Simulation summary

tetragonal LaRuP (lanthanum ruthenium phosphide) (P4/nmm)
functional: DFT-r2SCAN
magnetic moment per atom: 0.00 μB/atom

Heusler Cu2ZrAl
functional: DFT-r2SCAN
magnetic moment per atom: 0.00 μB/atom

monoclinic Na3LiMo2O8 (sodium lithium molybdenum oxide) (C2/c)
functional: DFT-r2SCAN
magnetic moment per atom: 0.00 μB/atom

tetragonal NaHf3Pd5 intermetallic (P4/nmm)
functional: r2SCAN+rVV10
magnetic moment per atom: 0.00 μB/atom

monoclinic thallium(I) oxalate (P21/c)
functional: r2SCAN+rVV10
magnetic moment per atom: 0.00 μB/atom

orthorhombic ThTc2B2 (thorium technetium boride) (Fddd)
functional: DFT-r2SCAN
remark: the magnetic order is undecided
magnetic moment per atom: 0.10 μB/atom

rhombohedral Cs3YI6 (cesium yttrium iodide) (R-3)
functional: r2SCAN+rVV10
magnetic moment per atom: 0.00 μB/atom

trigonal TmGaO3 (thulium gallium oxide) (P-3c1)
functional: DFT-r2SCAN
remark: 4f moments left out
magnetic moment per atom: 0.00 μB/atom